ωB97M-V//ωB97X-D3(BJ) gives the gas-phase dissociation MeSO3H → SO2(OH) + CH3 (parent molecule: methanesulfonic acid) (remark: not checked against measurements) a bond dissociation energy at 0 K of 3.31 eV.

ωB97M-V//ωB97X-D3(BJ) predicts that the gas-phase dissociation GaBr3(OMe2) → GaBr3 + Me2O (remark: not checked against measurements) has a bond dissociation energy at 0 K of 0.99 eV.

ωB97M-V//ωB97X-D3(BJ) gives the reaction Ta(NH2)5(g) → Ta(NH2)4(g) + NH2(g) (remark: not checked against measurements) a bond dissociation energy at 0 K of 3.54 eV.

B2GP-PLYP-D3(BJ)//ωB97X-D3(BJ) gives the reaction SnH(SiH3)(g) → Sn(SiH3)(g) + H(g) (remark: not checked against measurements) a bond dissociation energy at 0 K of 2.47 eV.

r2SCAN-D4//ωB97X-D3(BJ) gives the reaction PtO2(g) → PtO(g) + O(g) (remark: not checked against measurements) a bond dissociation energy at 0 K of 5.04 eV.

PBE0-D3(BJ)//ωB97X-D3(BJ) gives the gas-phase dissociation PtCp(OH) → Pt(OH) + Cp (remark: not checked against measurements) a bond dissociation energy at 0 K of 3.38 eV.

PBE0-D3(BJ)//ωB97X-D3(BJ) gives the gas-phase dissociation InCl2(Me-amd) → InCl2 + Me-amd (Me-amd: N,N'-dimethylacetamidinato) (remark: not checked against measurements) a bond dissociation energy at 0 K of 3.35 eV.

PBE0-D3(BJ)//ωB97X-D3(BJ) predicts that the gas-phase dissociation MoCp2Me2 → MoCpMe2 + Cp (remark: not checked against measurements; a ground state's spin is unsure) has a bond dissociation energy at 0 K of 3.52 eV.

B2GP-PLYP-D3(BJ)//ωB97X-D3(BJ) gives the gas-phase dissociation GaMe(NiPr2) → GaMe + NiPr2 (remark: not checked against measurements) a bond dissociation energy at 0 K of 1.60 eV.

ωB97M-V//ωB97X-D3(BJ) gives the gas-phase dissociation BCl2(dmae) → BCl(dmae) + Cl (dmae: 2-dimethylaminoethoxo) (remark: not checked against measurements) a bond dissociation energy at 0 K of 5.27 eV.

r2SCAN-D4//ωB97X-D3(BJ) predicts that the gas-phase dissociation SiCl2(SMe) → SiCl(SMe) + Cl (remark: not checked against measurements) has a bond dissociation energy at 0 K of 3.09 eV.

B2GP-PLYP-D3(BJ)//ωB97X-D3(BJ) predicts that the gas-phase dissociation HfCl4(OMe2) → HfCl4 + Me2O (remark: not checked against measurements) has a bond dissociation energy at 0 K of 0.83 eV.

ωB97M-V//ωB97X-D3(BJ) predicts that the gas-phase dissociation AlBr3(PMe3) → AlBr3 + PMe3 (remark: not checked against measurements) has a bond dissociation energy at 0 K of 1.57 eV.

B2GP-PLYP-D3(BJ)//ωB97X-D3(BJ) gives the gas-phase dissociation AlH2(vinyl) → AlH2 + C2H3 (remark: not checked against measurements) a bond dissociation energy at 0 K of 3.88 eV.

B2GP-PLYP-D3(BJ)//ωB97X-D3(BJ) gives the reaction GeFI3(g) → GeI3(g) + F(g) (remark: not checked against measurements) a bond dissociation energy at 0 K of 4.75 eV.

ωB97M-V//ωB97X-D3(BJ) gives the gas-phase dissociation SnF4(PH3) → SnF4 + PH3 (remark: not checked against measurements) a bond dissociation energy at 0 K of 0.53 eV.